Computed values

formula	space group	method	result
Ru₅NbTi₄	P4/mmm	DFT-r2SCAN	Ti 3d PDOS per atom integrated over occupied states 2.7; mean energy of the filled titanium 3d states measured from the Fermi level -2.92 eV; Nb 4d PDOS per atom integrated over occupied states 4.1; mean energy of the filled niobium 4d states measured from the Fermi level -3.42 eV; Ru 4d PDOS per atom integrated over occupied states 7.4; mean energy of the filled ruthenium 4d states measured from the Fermi level -3.27 eV
PdMoTa₆	I4/mmm	DFT-r2SCAN	volume-normalised absorption cross-section of a small spherical particle in water over 400–700 nm 13 μm²/μm³; volume-normalised absorption cross-section of a small spherical particle in water over 700–1350 nm 3.5 μm²/μm³
CuNi₄Sc	F4̄3m	DFT-r2SCAN	site-resolved magnetic moment (Sc) -0.05 μ_B; site-resolved magnetic moment (Ni) 0.26 μ_B
HgK₂GeCl₆	R3	DFT-HSE06	calculated direct band gap 2.61 eV; calculated band-gap energy (incl. SOC) 1.79 eV; calculated SOC-corrected minimum direct gap 2.60 eV
Na6OSI2	Fm-3m	DFT-HSE06	calculated band-gap energy 3.5 eV
KScSe2	R-3m	r2SCAN+rVV10	mean atoms-in-molecules (AIM) charge on K 0.79 e; mean atoms-in-molecules (AIM) charge on Sc 1.83 e; mean atoms-in-molecules (AIM) charge on Se -1.31 e
Rb2Er2ZrS6	C2/m	r2SCAN+rVV10 shifted to the HSE06 gap	refractive index at 589 nm normal to the ab plane 2.22; refractive index n_a at 589 nm 2.44; refractive index along the b axis at 589 nm 2.45
CeZn2Ga2	I4/mmm	DFT-r2SCAN	real part of the dielectric function at 633 nm 0.64; imaginary relative permittivity (2nk) at 633 nm 26
MoCrCo2	P4/mmm	DFT-r2SCAN	interband ε_2 at 0.5 eV 52; interband ε_2 at 0.75 eV 35; interband ε_2 at 1 eV 39; interband ε_2 at 1.25 eV 43; interband ε_2 at 1.5 eV 48; interband ε_2 at 2 eV 37
C₁₄H₁₀F₂N₂	P2₁/c	r2SCAN+rVV10	C 2p PDOS per atom integrated over occupied states 2.7; occupied C 2p band center relative to the valence band maximum -5.29 eV; H 1s PDOS per atom integrated over occupied states 0.7; occupied H 1s band center relative to the valence band maximum -6.33 eV; N 2p PDOS per atom integrated over occupied states 3.3; occupied N 2p band center relative to the valence band maximum -3.80 eV
ScBiBa₂S₅	Cmc2₁	r2SCAN+rVV10	formation energy from the elements -1.8 eV per atom
SnPdRh₂	I4/mmm	DFT-r2SCAN	mean atoms-in-molecules (AIM) charge on Rh -0.31 e; mean atoms-in-molecules (AIM) charge on Pd -0.21 e; mean atoms-in-molecules (AIM) charge on Sn 0.82 e
GaCu₄Ca	P6̄m2	DFT-r2SCAN	Cu 3d PDOS per atom integrated over occupied states 9.8; mean energy of the filled copper 3d states measured from the Fermi level -3.17 eV; Ga 4s PDOS per atom integrated over occupied states 1.5; mean energy of the filled gallium 4s states measured from the Fermi level -6.76 eV; Ga 4p PDOS per atom integrated over occupied states 3.1; mean energy of the filled gallium 4p states measured from the Fermi level -3.00 eV
brezinaite (Cr3S4)	C2/m	DFT-HSE06	valence band DOS mass 0.80 m₀; valence band effective density of states N_v at 300 K 1.8e+19 cm^-3
InCo₂Y₃	P4/mmm	DFT-r2SCAN	worst-axis ρ_0λ 30.7 ×10⁻¹⁶ Ω m²; spin polarization of the current 56 %
tetragonal TbPO₄	-	DFT-r2SCAN	K/G 2.38; speed of sound (longitudinal) 6.43 km s⁻¹; speed of sound (transverse waves) 3.34 km s⁻¹; mean sound velocity v_m 3.73 km s⁻¹; Debye temperature (Θ_D) 484 K; theoretical minimum κ_L 1.4 W/m-K